Calculated properties

Crystal; Space group; System; Method; Result
tetragonal KTaO₃; P4/mmm; neutral K-site vacancy (VK), under -1% of biaxial strain in the (001) plane, 30-atom cell, from the pure elements; DFT-PBE; formation energy E_f 4.1 eV
(010)-oriented orthorhombic In₃P₂As surface; Imm2; 6.3 Å film; PW91; valence band maximum below the vacuum level 5.0 eV
In5AlN2Sb4; Pm; -; DFT-PBE; average DOS within approximately ±0.4 eV of the Fermi level 0.197 states/eV per atom
α-MgCl₂; -; substitutional Se impurity at the Cl site (SeCl), under +2% of biaxial strain in the (0001) plane, 12.5% Se; r2SCAN+D3(BJ); "net magnetic moment of the simulation cell (spin only) 1 μB; largest on-site spin moment 0.351 μB"